First-principles data

Task: estimate the r2SCAN meta-GGA result for SrPdPtSn2 (space group I-4m2).
Answer: formation energy per atom -0.75 eV atom⁻¹

Task: estimate the r2SCAN meta-GGA result for Y2PdAg6 (space group C2/m).
Answer: hyperbolic window width 0.00 eV and mean imaginary part of the interband dielectric function from 800 to 2500 nm 29

Task: estimate the HSE06 hybrid DFT result for TiMo(PO4)3 (space group R3c).
Answer: maximum absolute site-projected moment within Mo spheres 0.54 Bohr magnetons

Q: What does r2SCAN+U give for MnTeO4 (space group P2_1/c)?
A: The occupation n_3d per Mn atom is 5.1, the centre of gravity of the occupied Mn 3d states with respect to the top of the valence band is -2.32 eV, the occupation n_5s per Te atom is 0.7, the centre of gravity of the occupied Te 5s states with respect to the top of the valence band is -11.10 eV, the occupation n_5p per Te atom is 1.3 and the centre of gravity of the occupied Te 5p states with respect to the top of the valence band is -7.10 eV.